Calculated properties

- Cu_6 cluster on W(110) with a 1/2 ML (2×1) O overlayer in threefold hollows, best structure from the search, no reaction with the substrate: r2SCAN+rVV10 (remark: this method missed its lab check; a larger cell may hold a lower, longer shape; rests on an intact structure that is metastable against reacting with the surface) energy gain per atom on clustering of isolated adatoms (positive if clustering is favourable) 0.14 eV, energy cost of splitting off one atom as an isolated adatom 0.10 eV, formation energy per atom with respect to bulk metal 0.81 eV, cohesive energy per atom of the adsorbed cluster, including its bonding to the surface, vs. free atoms (positive = bound) 3.33 eV, fragmentation energy into adsorbed clusters of 4 and 2 atoms -0.20 eV, fragmentation energy into adsorbed clusters of 3 and 3 atoms -0.69 eV
- cluster of 2 Ag atoms on the clean β-Si₃N₄(0001) surface, best structure from the search, no reaction with the substrate: HSE06+D3(BJ)//r2SCAN+rVV10 (remark: the same calculation in r2SCAN+rVV10 missed its lab check; the surface is metastable, as it has a lower form; the flat form isn't level) energy gain per atom on clustering of isolated adatoms (positive if clustering is favourable) 0.15 eV, energy cost of splitting off one atom as an isolated adatom 0.29 eV, cohesive energy per atom of the adsorbed cluster, including its bonding to the surface, vs. free atoms (positive = bound) 2.43 eV
- 4 Ta atoms clustered on an α-cristobalite SiO₂(101) surface having 4.9 single surface hydroxyls (one OH per Si) per nm², best structure from the search, no reaction with the substrate: r2SCAN+rVV10 (remark: this method missed its lab check; rests on an intact structure that is metastable against reacting with the surface) energy gain per atom on clustering of isolated adatoms (positive if clustering is favourable) 3.39 eV, formation energy per atom with respect to bulk metal 3.69 eV, cohesive energy per atom of the adsorbed cluster, including its bonding to the surface, vs. free atoms (positive = bound) 4.61 eV, fragmentation energy into adsorbed clusters of 2 and 2 atoms 5.72 eV
- supported Cu_4 cluster on bare InP(110), best structure from the search, no reaction with the substrate: GGA-PBEsol (remark: the same calculation in r2SCAN+rVV10 missed its lab check; an atom lies within the surface; includes the cost of raising sunken adatoms to the surface; rests on an intact structure that is metastable against reacting with the surface) energy gain per atom on clustering of isolated adatoms (positive if clustering is favourable) 0.52 eV
- 3-atom Sb cluster on single-layer hexagonal BN, best structure from the search, no reaction with the substrate: GGA-PBEsol (remark: the same calculation in r2SCAN+rVV10 missed its lab check) energy gain per atom on clustering of isolated adatoms (positive if clustering is favourable) 2.04 eV, energy cost of splitting off one atom as an isolated adatom 2.63 eV, cohesive energy per atom of the adsorbed cluster, including its bonding to the surface, vs. free atoms (positive = bound) 2.09 eV
- cluster of 3 Pt atoms on Mo(110), best structure from the search, no reaction with the substrate: GGA-PBEsol (remark: the same calculation in r2SCAN+rVV10 missed its lab check) energy gain per atom on clustering of isolated adatoms (positive if clustering is favourable) 0.14 eV, energy cost of splitting off one atom as an isolated adatom 0.29 eV, formation energy per atom with respect to bulk metal -0.62 eV
- supported Ni_3 cluster on bare ZrN(100), best structure from the search, no reaction with the substrate: r2SCAN+rVV10 (remark: this method missed its lab check) energy gain per atom on clustering of isolated adatoms (positive if clustering is favourable) 0.42 eV, formation energy per atom with respect to bulk metal 1.10 eV, cohesive energy per atom of the adsorbed cluster, including its bonding to the surface, vs. free atoms (positive = bound) 3.75 eV
- Mg_3 cluster on monolayer WSe₂, best structure from the search, no reaction with the substrate: r2SCAN+rVV10 (remark: this method missed its lab check) energy gain per atom on clustering of isolated adatoms (positive if clustering is favourable) 0.36 eV, energy cost of splitting off one atom as an isolated adatom 0.71 eV, formation energy per atom with respect to bulk metal 1.19 eV, cohesive energy per atom of the adsorbed cluster, including its bonding to the surface, vs. free atoms (positive = bound) 0.62 eV
- Al cluster with 2 atoms on Al(111), best structure from the search, no reaction with the substrate: GGA-PBEsol (remark: the same calculation in r2SCAN+rVV10 missed its lab check) energy gain per atom on clustering of isolated adatoms (positive if clustering is favourable) 0.20 eV, energy cost of splitting off one atom as an isolated adatom 0.41 eV, formation energy per atom with respect to bulk metal 0.63 eV, cohesive energy per atom of the adsorbed cluster, including its bonding to the surface, vs. free atoms (positive = bound) 3.18 eV
- supported Pt_3 cluster on 1L SnS₂ (1T polytype), lowest-energy structure found, surface reactions included: rev-vdW-DF2 (remark: the same calculation in r2SCAN+rVV10 missed its lab check; it reacts with the surface, and a lower structure may well be missing) energy gain per atom on clustering of isolated adatoms (positive if clustering is favourable) 0.62 eV, formation energy per atom with respect to bulk metal 0.23 eV
- cluster of 3 Ir atoms on Cu(100), best structure from the search, no reaction with the substrate: r2SCAN+rVV10 (remark: this method missed its lab check; rests on an intact structure that is metastable against reacting with the surface) energy gain per atom on clustering of isolated adatoms (positive if clustering is favourable) 0.89 eV, energy cost of splitting off one atom as an isolated adatom 1.57 eV, formation energy per atom with respect to bulk metal 1.66 eV, cohesive energy per atom of the adsorbed cluster, including its bonding to the surface, vs. free atoms (positive = bound) 5.92 eV
- Ta ad-cluster of 2 atoms on Si(111) with full H termination, one H to each top Si atom, lowest-energy structure found, surface reactions included: GGA-PBEsol (remark: the same calculation in r2SCAN+rVV10 missed its lab check; it reacts with the surface, and a lower structure may well be missing) energy gain per atom on clustering of isolated adatoms (positive if clustering is favourable) 0.71 eV, formation energy per atom with respect to bulk metal 2.48 eV, cohesive energy per atom of the adsorbed cluster, including its bonding to the surface, vs. free atoms (positive = bound) 6.45 eV
- Mo_4 cluster on monolayer MoTe₂, best structure from the search, no reaction with the substrate: rev-vdW-DF2 (remark: the same calculation in r2SCAN+rVV10 missed its lab check; an atom lies within the surface; includes the cost of raising sunken adatoms to the surface) energy gain per atom on clustering of isolated adatoms (positive if clustering is favourable) -0.27 eV, energy cost of splitting off one atom as an isolated adatom 0.89 eV
- Ta_4/m-HfO₂(-111) (clean surface), best structure from the search, no reaction with the substrate: GGA-PBEsol (remark: the same calculation in r2SCAN+rVV10 missed its lab check; rests on an intact structure that is metastable against reacting with the surface) energy gain per atom on clustering of isolated adatoms (positive if clustering is favourable) 2.41 eV, energy cost of splitting off one atom as an isolated adatom 2.97 eV, fragmentation energy into adsorbed clusters of 2 and 2 atoms 4.23 eV
- Cu_6 cluster on monolayer MoSe₂, best structure from the search, no reaction with the substrate: GGA-PBEsol (remark: the same calculation in r2SCAN+rVV10 missed its lab check) energy gain per atom on clustering of isolated adatoms (positive if clustering is favourable) 1.01 eV, energy cost of splitting off one atom as an isolated adatom 1.96 eV, formation energy per atom with respect to bulk metal 1.44 eV, cohesive energy per atom of the adsorbed cluster, including its bonding to the surface, vs. free atoms (positive = bound) 2.64 eV, fragmentation energy into adsorbed clusters of 4 and 2 atoms 2.55 eV, fragmentation energy into adsorbed clusters of 3 and 3 atoms 2.68 eV
- a 3-atom Rh cluster on a free monolayer of MoS2, with one top S in 16 missing, lowest form found, unreacted with the surface: GGA-PBEsol (remark: the same calculation in r2SCAN+rVV10 missed its lab check; each separated part has a vacancy of its own) energy gain per atom on clustering of isolated adatoms (positive if clustering is favourable) -0.21 eV, energy cost of splitting off one atom as an isolated adatom 0.13 eV